Compound, Symmetry, Case, Theory, Remark, Energy of formation [eV]
triclinic Ag3As2O8, No. 2, "neutral lithium at an interstitial site (Li_i), pure-element reservoirs, 26-atom supercell", GGA-PBEsol, -, -3.57
monoclinic Sr2LaRh, No. 8, "neutral rhodium-site vacancy (VRh), pure-element reservoirs, 36-atom supercell", HSE06 hybrid DFT, doubtful: it includes the strain energy of another functional's geometry, 1.18
cubic RuRhAl2, No. 225, "neutral ruthenium-site vacancy (VRu), pure-element reservoirs, 32-atom supercell", r2SCAN meta-GGA, doubtful, 1.66
monoclinic ordered Mg0.5Zn0.5S0.875Se0.125, No. 6, "neutral sulfur-site vacancy (VS) (site 2 of 7), pure-element reservoirs, 32-atom supercell", PET-MAD-S 1.6 (machine-learned potential), -, 4.38
SrAu4ZnIn, I-4m2, "neutral In vacancy, 28-atom cell, from the pure elements", MACE-MPA-0 (machine-learned potential), -, 0.89
monoclinic PbCd5S2Se4, No. 8, "neutral sulfur-site vacancy (VS) (3-fold site), pure-element reservoirs, 36-atom supercell", r2SCAN meta-GGA, -, 2.50
trigonal CaZnGe, No. 157, "neutral zinc-site vacancy (VZn), pure-element reservoirs, 27-atom supercell", PET-OMAD-S (machine-learned potential), -, 1.16
trigonal Bi3TeS2, No. 164, "neutral sulfur-site vacancy (VS) (6-fold site), pure-element reservoirs, 48-atom supercell", DFT-LDA, doubtful: it includes the strain energy of another functional's geometry, 2.30
half-Heusler lithium magnesium nitride, -, "neutral nitrogen-site vacancy (VN), pure-element reservoirs, 48-atom supercell", DFT-LDA, doubtful: it includes the strain energy of another functional's geometry, 4.96
In3Ga3S8, Imm2, "neutral S vacancy (site 2 of 4), 28-atom cell, from the pure elements", r2SCAN+SOC, doubtful: it includes the strain energy of another functional's geometry, 1.48
monoclinic copper(I) telluride, No. 12, "neutral tellurium antisite on the copper site (TeCu) (11-fold site), Cu-rich environment, 24 atoms per supercell", SG4, doubtful: it includes the strain energy of another functional's geometry, 1.84
FrNiBr3, P63/mmc, "neutral Ni-on-Br antisite, 30-atom cell, from the pure elements", r2SCAN+rVV10, doubtful: it includes the strain energy of another functional's geometry, 5.26
Sc4RuAg, P4/mmm, "neutral Ag vacancy, 24-atom cell, from the pure elements", optPBE-vdW, doubtful: it includes the strain energy of another functional's geometry, 1.39
CaMgIn, Pnma, "neutral Mg vacancy, 24-atom cell, from the pure elements", HSE06 hybrid DFT, doubtful: it includes the strain energy of another functional's geometry, 1.20
Ga3AlAs4, Pmm2, "neutral As-on-Al antisite, 32-atom cell, from the pure elements", rVV10, doubtful: it includes the strain energy of another functional's geometry, 2.45
monoclinic Ba2YbB2O6Cl, No. 11, "neutral boron-site vacancy (VB) (site 1 of 2), pure-element reservoirs, 48-atom supercell", SevenNet-l3i5 (machine-learned potential), -, 7.91